Calculations on Cr on Si's site in 3C-SiC (F-43m) (charge +2, no free-carrier scattering, 1e20 defects/cm³, 300 K, relaxation-time approximation) with HSE06 (partly with r2SCAN force constants) + T-matrix and Boltzmann transport (remark: the same calculation in r2SCAN missed its lab check on dopants that give free carriers; the defect's scattering is probably a little low; may not be converged in the phonon mesh; from a small supercell, whose images affect the defect strongly) yield a cut-off frequency below which phonon modes account for 50% of the lattice heat conduction of 3.4 THz and a cutoff phonon mean free path for 50% accumulation of κ_lat of 990 nm.

Calculations on Zr_{Al} in sapphire (Al₂O₃) (BTE-RTA, T = 300 K, q = +1, n_def = 1e20 cm⁻³, carrier-phonon scattering not included) with HSE06 (partly with r2SCAN force constants) + T-matrix and Boltzmann transport (remark: the same calculation in r2SCAN missed its lab check on dopants that give free carriers; the defect's scattering is probably a little low) yield a cut-off frequency below which phonon modes account for 50% of the lattice heat conduction of 4.5 THz and a cutoff phonon mean free path for 50% accumulation of κ_lat of 40 nm.

With r2SCAN + T-matrix and Boltzmann transport, we obtain for Siᵢ in InAs (indium arsenide) (BTE-RTA, T = 300 K, q = +2, n_def = 1e20 cm⁻³, carrier-phonon scattering not included) (remark: this method missed its lab check on dopants that give free carriers; the defect's scattering is probably a little low; the host's gap nearly or wholly closes in this functional) a cut-off frequency below which phonon modes account for 50% of the lattice heat conduction of 0.92 THz and a cutoff phonon mean free path for 50% accumulation of κ_lat of 480 nm.

With PBEsol (partly with r2SCAN force constants) + T-matrix and Boltzmann transport, we obtain for Mg_{B} in c-BN (charge state +1, 2 unpaired electrons, free-carrier scattering neglected, defect concentration 1 × 10²⁰ cm⁻³, T = 300 K, RTA) (remark: the same calculation in r2SCAN missed its lab check on dopants that give free carriers; the defect's scattering is probably a little low; leaves out scattering by the defect's spin or reorientation; rough, as its spin state depends on the k-points) a cut-off frequency below which phonon modes account for 50% of the lattice heat conduction of 6.4 THz and a cutoff phonon mean free path for 50% accumulation of κ_lat of 220 nm.

With PBEsol (partly with r2SCAN force constants) + T-matrix and Boltzmann transport, we obtain for Ca_{Al} in AlN (aluminum nitride) (BTE-RTA, T = 300 K, q = -1, n_def = 1e20 cm⁻³, carrier-phonon scattering not included) (remark: the same calculation in r2SCAN missed its lab check on dopants that give free carriers; the defect's scattering is probably a little low) a cut-off frequency below which phonon modes account for 50% of the lattice heat conduction of 3.4 THz and a cutoff phonon mean free path for 50% accumulation of κ_lat of 210 nm.

With r2SCAN + T-matrix and Boltzmann transport, we obtain for Cl_{Si} in Si (BTE-RTA, T = 300 K, q = +1, n_def = 1e20 cm⁻³, carrier-phonon scattering not included) (remark: this method missed its lab check on dopants that give free carriers; rough, as its electronic state depends on the k-points; rough, as an atom is too loosely held to be harmonic; its structure depends on the supercell's size) a cut-off frequency below which phonon modes account for 50% of the lattice heat conduction of 1.5 THz and a cutoff phonon mean free path for 50% accumulation of κ_lat of 450 nm.

Calculations on MgO (magnesium oxide) (RTA, 300 K) with HSE06 (partly with r2SCAN force constants) + Boltzmann transport (3- and 4-phonon and isotope scattering) yield a cut-off frequency below which phonon modes account for 10% of the lattice heat conduction of 1.3 THz, a cut-off frequency below which phonon modes account for 50% of the lattice heat conduction of 6.4 THz and a cut-off frequency below which phonon modes account for 90% of the lattice heat conduction of 12 THz.

Calculations on C_{P} in InP (indium phosphide) (BTE-RTA, T = 300 K, q = -1, n_def = 1e20 cm⁻³, carrier-phonon scattering not included) with HSE06 (partly with r2SCAN force constants) + T-matrix and Boltzmann transport (remark: the same calculation in r2SCAN missed its lab check on dopants that give free carriers; the defect's scattering is probably a little low) yield a cut-off frequency below which phonon modes account for 50% of the lattice heat conduction of 1.4 THz and a cutoff phonon mean free path for 50% accumulation of κ_lat of 740 nm.

With r2SCAN + T-matrix and Boltzmann transport, we obtain for S_{Ge} in Ge (defect charge +1, spin moment 1 μB, 1×10²⁰ defects per cm³, 300 K, BTE-RTA, phonon-electron scattering not included) (remark: this method missed its lab check on dopants that give free carriers; leaves out scattering by the defect's spin or reorientation; sensitive to a small gap between the defect's levels) a cut-off frequency below which phonon modes account for 50% of the lattice heat conduction of 1.1 THz and a cutoff phonon mean free path for 50% accumulation of κ_lat of 410 nm.

With HSE06 (partly with r2SCAN force constants) + T-matrix and Boltzmann transport, we obtain for Gd on Ga's site in zinc-blende GaAs (F-43m) (neutral, 1e20 defects/cm³, 300 K, relaxation-time approximation) (remark: the same calculation in r2SCAN missed its lab check; from a small supercell, whose images affect the defect strongly) a cut-off frequency below which phonon modes account for 50% of the lattice heat conduction of 2.3 THz and a cutoff phonon mean free path for 50% accumulation of κ_lat of 84 nm.

With r2SCAN + T-matrix and Boltzmann transport, we obtain for Ta_{Ge} in zinc-blende GeSi (F4̄3m) (300 K, relaxation time approx., ordered approximant, 1e20 defects/cc, each with charge -1 and 2 unpaired e⁻, excl. free-carrier scattering) (remark: this method missed its lab check on dopants that give free carriers; leaves out scattering by the defect's spin or reorientation; the real, disordered material conducts heat much less well) a cut-off frequency below which phonon modes account for 50% of the lattice heat conduction of 1.4 THz and a cutoff phonon mean free path for 50% accumulation of κ_lat of 480 nm.

Calculations on Sb_{In} in bixbyite In₂O₃ (1 × 10²⁰ cm⁻³ defects in the +2 charge state on S₆ indium sites, relaxation time approximation at 300 K, excluding phonon scattering by free carriers) with HSE06 (partly with r2SCAN force constants) + T-matrix and Boltzmann transport (remark: the same calculation in r2SCAN missed its lab check on dopants that give free carriers; the defect's scattering is probably a little low) yield a cut-off frequency below which phonon modes account for 50% of the lattice heat conduction of 1.5 THz and a cutoff phonon mean free path for 50% accumulation of κ_lat of 130 nm.

With HSE06 (partly with r2SCAN force constants) + T-matrix and Boltzmann transport, we obtain for Ca_{C} in diamond (C) (BTE-RTA, T = 300 K, q = -2, n_def = 1e20 cm⁻³, carrier-phonon scattering not included) (remark: the same calculation in r2SCAN missed its lab check on dopants that give free carriers; from a small supercell, whose images affect the defect strongly) a cut-off frequency below which phonon modes account for 50% of the lattice heat conduction of 10 THz and a cutoff phonon mean free path for 50% accumulation of κ_lat of 220 nm.

With HSE06 (partly with r2SCAN force constants) + T-matrix and Boltzmann transport, we obtain for Alᵢ in beta-Si₃N₄ (BTE-RTA, T = 300 K, q = +3, n_def = 1e20 cm⁻³, carrier-phonon scattering not included) (remark: the same calculation in r2SCAN missed its lab check on dopants that give free carriers; the defect's scattering is probably a little low; this method makes the pure crystal's conductivity far too high) a cut-off frequency below which phonon modes account for 50% of the lattice heat conduction of 3.6 THz and a cutoff phonon mean free path for 50% accumulation of κ_lat of 250 nm.

With PBEsol (partly with r2SCAN force constants) + T-matrix and Boltzmann transport, we obtain for Na_{Ga} in ZnInGaO₄ (zinc indium gallium oxide) (R3m) (ordered cell, defect charge -2, defect density 1e20 cm⁻³, relaxation time approximation at 300 K, scattering by free carriers not included) (remark: the same calculation in r2SCAN missed its lab check on dopants that give free carriers; the defect's scattering is probably a little low; the real, disordered material conducts heat much less well) a cut-off frequency below which phonon modes account for 50% of the lattice heat conduction of 1.4 THz and a cutoff phonon mean free path for 50% accumulation of κ_lat of 210 nm.